Computed values

Crystal & Case & Theory & Quadrupole coupling constant (QCC) eQV_zz/h for sulfur-33 [MHz] & net spin within the atom's Voronoi cell [electrons] \\
\hline
monoclinic hafnium(IV) oxide & W_Hf-S_O associate, charge 0, spin 1, on the O site with 3 Hf at a mean 2.08 Å, about C1 symmetry, nucleus: S with 1 W at 2.28 Å and 2 Hf at 2.39 to 2.53 Å, part of the defect, 2.28 Å from the atom with the most spin & PBEsol on HSE06 geometries & 7.81 & 0.076 \\